First-principles data

Calculations on the 36 Zn atoms in amorphous In-Ga-Zn oxide (In:Ga:Zn = 2:1:3) (defect-free, quenched sample 6) with r2SCAN meta-GGA (remark: not checked against measurements; a learned potential made the glass) yield an initial-state σ(ΔE_B) of Zn 1s across atoms of 0.30 eV, a most negative Zn 1s core-level binding-energy shift from the average (initial-state approximation) of -0.57 eV and a maximum initial-state Zn 1s binding-energy shift relative to the mean over these atoms of 0.59 eV.
With DD-PBE0 on HSE06 geometries, we obtain for a complex of a gallium vacancy and selenium on the arsenic site in zinc-blende GaAs in F-43m (charge -1, spin 1/2, about Cs symmetry, nucleus: As with 4 Ga at 2.45 to 2.47 Å, 4.16 Å from the atom with the most spin, mean of 2 alike) (remark: probably depends on the cell's size) a local spin population from Voronoi analysis of 0.022 electrons.
With RPBE//rev-vdW-DF2, we obtain for the reaction Ir(C2H4)2(acac)* → Ir(C2H4)2* + acac* on Ir(111) precovered with 11.2 Al per nm² (1.61 nm² cell, acac: acetylacetonate) (remark: the surface itself rearranges; the search may have missed a lower arrangement of the layer; DFT didn't follow the whole path; the clean surface's value is doubtful; it binds differently on the clean surface) a change in transition-state energy from the clean surface, with both energies relative to the gas of -1.71 eV.
With GGA-PBEsol, we obtain for a 5-atom Nb cluster on bare cubic TaN(100), distorted (lowest flat-lying form) (remark: a soft, vacancy-free slab, unlike the real crystal) a smallest Nb-Nb separation within the cluster of 2.58 Å, a shortest distance to a surface N atom of 2.02 Å, a sum of the Bader charges of the cluster atoms of 1.39 e, a μ_spin(cluster), Hirshfeld of 0.0 μB and an E_adh, frozen free-cluster reference (positive = bound) of 18.06 eV.
With LAK on r²SCAN geometries, we obtain for an O atom (neighbours Ga at 1.83 Å (which has 4 O), In at 2.10 Å (6 O), In at 2.40 Å (5 O); 2.37 Å from the defect) at interstitial H (charge -1; as H on metal; nearest metals In at 1.9 Å, In at 2.0 Å, In at 2.3 Å, Ga at 3.2 Å and In at 3.3 Å) in In-Ga-O in the amorphous phase (In:Ga at. ratio 2:1) (remark: such values missed their lab check; a learned potential made the glass; usually not the lowest form at this charge) a C_Q(¹⁷O) of 4.50 MHz and an asymmetry parameter of the nuclear quadrupole interaction of 0.61.
With r2SCAN meta-GGA, we obtain for an O atom (bonded to 1 In and 3 Zn; 3.76 Å from the defect) at an O vacancy (charge +2; the missing O was bonded to 3 In and 1 Zn; nearest metals In at 2.3 Å, In at 2.4 Å, In at 2.7 Å, Zn at 2.8 Å and Zn at 3.2 Å) in In-Zn-O in the amorphous phase (In:Zn at. ratio 1:5) (remark: not checked against measurements; a learned potential made the glass; without the cell's charged background, about 0.2 eV higher per unit of positive charge; with the core hole its sign may differ) an O 1s binding energy shift without final-state effects, relative to the O average in the defect-free film of 0.46 eV and an O 1s BE shift (initial state only, same atom, defective minus pristine) of -0.05 eV.
Calculations on Si-terminated ZrSi2(021) with one Zr atom 4.6 Å below the surface replaced by Rh (axes c < a < b) with rev-vdW-DF2 yield a Rh height above the topmost atoms of the clean surface of -4.70 Å, a displacement Δr of Rh from its nominal lattice site of 0.56 Å, a r(Rh–nearest Si) of 2.42 Å, a Bader net atomic charge Q(Rh) of -0.79 e and a Δr_max (host atoms) of 0.19 Å.
With transition-state theory with Eckart tunneling on r²SCAN-D4//ωB97X-D3(BJ), we obtain for the gas-phase ligand exchange Pt(CH3)3Cp + AlCl3 → Pt(CH3)3Cl + AlCpCl2 (remark: not checked against measurements; in ωB97M-V at 300 °C it's limited by the products' separation, so only an upper bound; overstated, as the saddle lies below the reactants) a log10 rate constant (cm3 molecule-1 s-1, 100 °C, high-P limit) of -19.9, a log10 rate constant (cm3 molecule-1 s-1, 200 °C, high-P limit) of -17.4, a log10 rate constant (cm3 molecule-1 s-1, 300 °C, high-P limit) of -15.8 and a log10 rate constant (cm3 molecule-1 s-1, 400 °C, high-P limit) of -14.8.
Calculations on gaseous Ta(allyl)Cl4 (name: (allyl)tetrachlorotantalum) with binary-encounter-Bethe (BEB) theory on G0W0 levels//ωB97X-D3(BJ) (remark: not checked against measurements) yield a peak electron-impact TICS of 26.3 Å² and an electron energy at which the ionization cross section peaks of 69 eV.
With optB88-vdW//rev-vdW-DF2, we obtain for Mo(N(CH3)2)4 adsorbed on Mo(321) precovered with 6.6 CO per nm² (1.67 nm² cell) (remark: the same calculation in rev-vdW-DF2 missed its lab check on clean surfaces; the layer rearranges into a higher form than its reference, and a lower one may exist; an adsorbed state may be short-lived) a change in adsorption energy relative to the clean surface (positive = weaker binding) of 1.11 eV.
Calculations on the recoil ejection of SiO from the surface of Si0.5Ge0.5(100)-(2×1) with one H on each dimer atom, then O added at 19.6 per nm² (kick along the outward normal to the group SiO as a whole with ligands that it shared with its neighbours, which has 2 Si-O, 1 Si-Ge and 1 O-Si bonds to the surface and whose Si lies 4.75 Å below the highest atom, 1.22 nm² cell at 0 K) with r2SCAN meta-GGA (remark: Bader's method divides the host's own bonds unreliably) yield an atoms-in-molecules (AIM) charge on the kicked Si before the impulse of 2.46 e, an average net atomic charge (Bader) per Ge atom bonded to it before the recoil is applied of -0.10 e and an average net atomic charge (Bader) per Si atom bonded to it before the recoil is applied of 3.08 e.
With LDA + Kubo-Greenwood on PBEsol geometries, we obtain for randomly placed Zr atoms on Si sites in tetragonal Zr2Si in I4/mcm (6.2 per 100 lattice sites, or 19% of the Si sites, atoms at rest, averaged over directions) a ρ_0 of 173 μΩ-cm and a ratio of residual resistivity ρ_0 to defect content of 28 μΩ cm per % of sites.
With HSE06 hybrid DFT, we obtain for a complex of zirconium on the aluminum site and carbon on the aluminum site in alpha-Al2O3 (in its lowest form at each charge) (remark: not checked against measurements) a trace of the relaxation volume tensor for q = +2, E_F at the VBM of 13.7 Å^3, a relaxation volume in charge state +2 with the Fermi level at the conduction band minimum of 30.1 Å^3, a dΔE_f/dε for (001) in-plane biaxial strain (positive in tension), q = +2, ε_F = 0 at the VBM of -109 meV/% and a formation energy change per unit tensile strain under [100] uniaxial stress, q = +2, E_F at the valence band maximum of -38 meV/%.
Calculations on a complex of zirconium on the hafnium site and fluorine on the oxygen site in baddeleyite-type HfO2 (charge 0, spin 1/2, on the O site with 3 Hf at a mean 2.08 Å, about C1 symmetry, nucleus: Hf with 7 O at 2.05 to 2.25 Å, 3.36 Å from the atom with the most spin) with HSE06 hybrid DFT (remark: hardly checked against measurements for such a metal; the isotropic part lacks core polarization) yield an A_iso(¹⁷⁷Hf) of 16.3 MHz and a ¹⁷⁷Hf anisotropic hyperfine parameter b (A∥ = a + 2b) of -0.42 MHz.
With r2SCAN meta-GGA, we obtain for the palladium interstitial in monoclinic Al7GaN8 in Cm (an ordered alloy) a palladium Bader net charge at a total defect charge of +4 of 0.68 e, a palladium Bader net charge at a total defect charge of +3 of 0.44 e, a palladium Bader net charge at a total defect charge of +2 of 0.22 e, a palladium Bader net charge at a total defect charge of +1 of -0.03 e, a palladium Bader net charge at a total defect charge of 0 of -0.52 e and a palladium Bader net charge at a total defect charge of -1 of -0.43 e.
Calculations on the Hf–O bond-breaking reaction of the HfO2 model cluster Hf(OH)3-OHf(OH)3 with HO2⁻ (O–O bond retained) in water (3 further explicit waters, etchant at 1 mol/L, a path on which the metal first binds the new group) with B3LYP-D4/C-PCM (remark: this method missed its lab check; the metal has fewer neighbors than in many solids, so may react far more easily than its film; the metal may hold too few waters; ωB97M-V's barriers on metals are below measured ones; forms with a further bridge, which can be much lower, were left out) yield a free energy rise between the two structures that determine the ωB97M-V barrier (25 °C) of 37.4 kJ/mol.